DFT results

Ni2PAs (P-6m2) / PET-OMAD-S (machine-learned potential) / volume: 13.0 Å³ per atom